Q: What does MACE-MPA-0 (machine-learned potential) give for Ti₂NbN₃ (titanium niobium nitride) (#12)?
A: The cell volume per atom is 10.0 Å3/atom.

Q: What does GFN1-xTB (tight binding) give for MoSSe (#164) (remark: doubtful: it relaxed to a cell whose proportions differ from the given one's by over 8%)?
A: The E − E(P3m1 ordering) is -11.18 meV/atom.

Task: estimate the PBEsol+D3(BJ) result for RbAu₃Se₂ (rubidium gold selenide) (#164).
Answer: VRH shear modulus G 13.31 GPa, Young's modulus E in the Hill approximation 34.65 GPa, elastic constant C11 51.05 GPa, elastic constant C12 25.84 GPa and elastic constant C13 22.05 GPa

Task: estimate the HSE06@PBE result for Mg₄S₂SeTe (#156).
Answer: computed band gap Eg 2.06 eV

Q: What does PET-OMat-S (machine-learned potential) give for MoTi₂GeSi₅ (#8) (remark: without LO-TO splitting)?
A: The highest Γ-point phonon frequency is 364 cm⁻¹.

Q: What does DFT (PBE) give for La₄SbP₃ (#221)?
A: The bulk modulus B is 67 GPa.

Q: What does PBE+D3(BJ) give for TiReSe₄ (titanium rhenium selenide) (#187)?
A: The DOS near EF (about ±0.2 eV) is 0.636 states/eV per atom, the spin polarization near the Fermi level is 30.29 % and the maximum local spin moment is 0.395 μB.

Task: estimate the Stillinger-Weber (force field) result for Cd2HgZnS4 (P3m1) (P3m1 order with 20% unlike pairs).
Answer: energy relative to the P3m1 ordering with 40% unlike pairs -0.462 meV/atom

Q: What does GFN1-xTB (tight binding) give for SnSi₂ (tin silicide) (#164)?
A: The bulk modulus B is 68 GPa.

Q: What does rev-vdW-DF2 give for PbSrAsI (#160)?
A: The conduction-band effective mass is 0.37 mₑ.

Task: estimate the MACE-MPA-0 (machine-learned potential) result for Ge₂ZrTiO₆ (#38).
Answer: cell volume per atom 13.8 Å3/atom

Q: What does DFT (LDA) give for InLiO (indium lithium oxide) (#123) ((110) biaxial strain, ε = +0.8%)?
A: The DOS near EF (about ±0.2 eV) is 0.150 states/eV per atom, the strain energy per atom is 0.828 meV/atom and the mean in-plane normal stress in the tension-positive convention is 1.447 GPa.

Task: estimate the PBE+D3(BJ) result for Sb2SeTe2 (R3m) (+1.6% biaxial strain in the (0001) plane, other dimensions held).
Answer: mean nearest-neighbor separation 2.975 Å, shortest Te nearest-neighbour distance 3.005 Å and longest Te bond length in the first coordination shell 3.193 Å

Q: What does DFT (PBEsol) give for BeZnO2 (I-42d)?
A: The cell volume per atom is 9.0 Å3/atom.

Q: What does PBE+U give for rhombohedral bismuth ferrite (#161) (+2% uniaxial deformation along [0001], cell otherwise fixed)?
A: The computed Eg^dir is 2.331 eV.

Q: What does HSE06@PBE give for SnPbHf2O6 (Amm2) (+1% biaxial strain in the (010) plane)?
A: The computed band gap Eg is 3.31 eV.

Task: estimate the AM05 result for TiSi (titanium monosilicide) (#65) ((010) biaxial strain, ε = +0.8%).
Answer: DOS near EF (about ±0.2 eV) 0.522 states/eV per atom, strain energy per atom 0.992 meV/atom and mean in-plane normal stress in the tension-positive convention 1.593 GPa

Task: estimate the PW91 result for CaAgGaSb₂ (calcium silver gallium antimonide) (#156).
Answer: DOS near EF (about ±0.2 eV) 0.283 states/eV per atom

Task: estimate the PBE+D3(BJ) result for HgSc₂Se₂Te₂ (#160) (with the lattice vectors of Sc₂HgS₂Te₂) (remark: doubtful: the gap is so narrow that the bands may be crossed or inverted).
Answer: computed Eg^dir 0.786 eV

Q: What does DFT (PBE) give for Ge₃S₂Se (#164)?
A: The cell volume per atom is 21.5 Å3/atom.

Task: estimate the DFT (PBEsol) result for WTaO4 (I-4m2) (at 12 GPa, started as F222).
Answer: computed band gap Eg 0.00 eV

Task: estimate the PBE0@PBE result for BaBe₃O₄ (barium beryllium oxide) (#190).
Answer: computed Eg^dir 6.699 eV

Q: What does HSE06@PBE give for WMoO₆ (tungsten molybdenum oxide) (#74) ((001) biaxial strain, ε = +3%)?
A: The computed band gap Eg is 1.72 eV.

Q: What does DFT (PBE) give for the Mn-Fe-Pt-Ni compound MnFePt₃Ni₃ (#115) ((001) biaxial strain, ε = -3%)?
A: The cell length a is 3.636 Å, the lattice constant c is 7.803 Å, the ρ_calc is 14.04 g/cm3, the mean nearest-neighbor separation is 2.571 Å, the shortest Mn nearest-neighbour distance is 2.571 Å and the longest Mn bond length in the first coordination shell is 2.747 Å.